Calculated properties

C11H15CuCl2N2O2 (P1, triclinic) by PBEsol0 -> computed energy band gap 2.17 eV
SnSb2Se2Te2 (Imm2, orthorhombic) by PBEsol -> computed energy band gap 0.00 eV
Cs2Rb2KCuSb2 (R-3m) by vdW-DF-cx -> computed energy band gap 0.72 eV
Fr2TeCl6 (Fm-3m) by CAM-B3LYP -> computed energy band gap 6.19 eV